We ran r2SCAN meta-GGA on a neutral titanium antisite on the iron site (site 3 of 4) in Fe8 Pt1 Ti3 in P3m1, no. 156 (36-atom cell, from the pure elements) (remark: doubtful) and found that its defect formation energy is 0.30 eV.